DFT results

crystal, symmetry, system, theory, remark, result
tetragonal Cs2 F5 Hg1, P4/mmm, -, HISS, -, DOS within ~0.4 eV of EF 0.342 states/eV per atom
(001)-oriented monoclinic Cl4 Fe1 K1 surface, P2_1/c, 14.6 Å thin film, r2SCAN+rVV10, doubtful: it includes the strain energy of another functional's geometry, surface energy γ 0.12 J/m^2
monoclinic Mg1 Pb2 Sn1 Te4, P2/m, "neutral point defect Mg_{Pb} (site 2 of 2), supercell size: 32 atoms, reference: pure elements", r2SCAN meta-GGA, -, formation energy -0.67 eV
(100)-oriented monoclinic Co1 S3 V1 surface, P2_1/m, 5.8 Å thin film, HSE06 hybrid DFT, -, DOS within ~0.2 eV of EF 0.447 states/eV per atom
(110)-oriented tetragonal Pb4 S5 Sn1 surface, I4/m, 13.1 Å thin film, HSE06 hybrid DFT, -, calculated minimum direct band gap 1.763 eV
orthorhombic Se1 Te5 Zn6, Pmm2, "point defect Al_{Zn} (site 1 of 4), sublattice concentration 1/12", r2SCAN meta-GGA, -, length of lattice vector a 4.295 Å; lattice constant b 12.95 Å; lattice parameter c 6.039 Å; avg. dopant–NN distance (4 neighbors) 2.622 Å; change in average atomic volume 1.645 %
cubic Nb1 Ni5, F-43m, "neutral point defect Vac_{Ni} (6-fold site), supercell of 24 atoms", r2SCAN meta-GGA, -, mean outward displacement of first-shell atoms from the defect site -0.105 Å; largest atomic shift in the host crystal 0.126 Å
hexagonal Hf3 N4 Sr1, P6_3/mmc, "neutral point defect Sr_{i}, supercell size: 48 atoms, reference: pure elements", HSE06 hybrid DFT, doubtful: it includes the strain energy of another functional's geometry, formation energy 10.19 eV
(100)-oriented tetragonal Ac2 H4 S2 Sr1 surface, I4/mmm, 6.2 Å thin film, vdW-DF-cx, -, conduction band minimum below the vacuum level 3.01 eV
zinc-blende SiGe, F-43m, "Ru substituting for Si, 1 in 16", MACE-MPA-0 (machine-learned potential), -, substitution energy E_sub 1.91 eV
zinc blende GaP, F-43m, "point defect Se_{Ga}, sublattice concentration 1/16", PBEsol+D3(BJ), -, M_tot per cell 1 μ_B; largest atomic spin magnetic moment 0.173 μ_B
monoclinic ordered In0.25Ga0.75S, Cm, -, DFT-LDA, doubtful: it includes the strain energy of another functional's geometry, mixing energy relative to GaS and InS in the P63/mmc structure 18.71 meV/atom
tetragonal Co1 Fe1 Ni1 Pt1, I-4m2, "neutral point defect Ni_{Co}, supercell of 32 atoms", r2SCAN meta-GGA, -, DOS within ~0.4 eV of EF 0.683 states/eV per atom; spin polarization near the Fermi level -59.34 %; M_tot per cell 46.98 μ_B; largest atomic spin magnetic moment 3.169 μ_B
Hf4CoBi2, C2/c, "Ru substituting for Co, 1 in 4", r2SCAN meta-GGA, -, DOS within ~0.4 eV of EF 0.674 states/eV per atom
Sc2TiZn3, P4/mmm, "(110) surface, 6.9 Å film", r2SCAN meta-GGA, -, E_vac − EF 3.99 eV
orthorhombic Ag5 Au6 Cu1, Immm, "neutral point defect Au_{i}, supercell size: 36 atoms, reference: pure elements", SOGGA, doubtful: it includes the strain energy of another functional's geometry, formation energy 1.64 eV
orthorhombic Mg1 Ni1 Sn2, Cmmm, -, r2SCAN meta-GGA, -, DOS within ~0.4 eV of EF 0.345 states/eV per atom
CeMnNi4, F-43m, "La substituting for Ce, 1 in 4", DFT (PBEsol), -, DOS within ~0.4 eV of EF 0.964 states/eV per atom; spin polarization near the Fermi level -34.33 %; M_tot per cell 20.21 μ_B; largest atomic spin magnetic moment 3.821 μ_B
(0001)-oriented 9R Li surface, -, 14.9 Å thin film, vdW-DF, -, surface energy γ 0.58 J/m^2
cubic Hf1 O3 Ra1, Pm-3m, "neutral point defect O_{i}, supercell of 35 atoms", rMS-RPBEl, -, M_tot per cell 2 μ_B; largest atomic spin magnetic moment 1.074 μ_B
rhombohedral Ca1 Cl3 Rb1, R3c, "neutral point defect Vac_{Ca}, supercell size: 40 atoms, reference: pure elements", optB88-vdW, doubtful: it includes the strain energy of another functional's geometry, formation energy 9.72 eV
(100)-oriented orthorhombic Br5 Fr4 Rb1 surface, Immm, 10.2 Å thin film, optPBE-vdW, -, ionization energy 5.43 eV
tetragonal Ag1 Pt8, I4/mmm, "neutral point defect B_{i}, 27-atom supercell, Pt-rich conditions", DFT (PBEsol), -, formation energy -0.37 eV
Zr2AgAl2, P4/mbm, "neutral Ag-on-Al antisite, 40-atom cell, from the pure elements", DFT (PBEsol), -, formation energy 1.18 eV
WCr3, -, "(110) film, about 8 Å thick, with Mo for the outermost Cr", DFT (PBEsol), -, E_vac − EF 5.03 eV
(110)-oriented tetragonal Au4 Pt5 surface, I4/mmm, 12.0 Å thin film, DFT (PBEsol), -, DOS within ~0.2 eV of EF 1.007 states/eV per atom
monoclinic Nb1 Se3 Te1 Zr1, Pm, -, BEEF-vdW, -, volume per atom 26.2 Å³ per atom
Y6CoI10, P-1, -, Hartree-Fock, -, largest atomic spin magnetic moment 2.587 μ_B
tetragonal Sc1 Sn2 Zr3, P-4m2, "neutral point defect C_{i}, supercell of 24 atoms", r2SCAN+SOC, -, DOS within ~0.4 eV of EF 0.681 states/eV per atom
trigonal Al2 Hf1 O9 Sr3, P-3m1, "neutral point defect Vac_{O} (next to 1 Al and 1 Hf), supercell of 45 atoms", DFT (PBEsol), doubtful: the cell isn't fully relaxed, DOS within ~0.4 eV of EF 0.463 states/eV per atom
C15 TaCr2, -, "point defect Ir_{Cr}, sublattice concentration 1/16", r2SCAN meta-GGA, -, DOS within ~0.4 eV of EF 1.049 states/eV per atom
hexagonal C2 Ga1 S1 Ti4, P-6m2, "neutral point defect S_{C}, supercell size: 32 atoms, reference: pure elements", PET-OMat-S (machine-learned potential), -, formation energy 0.19 eV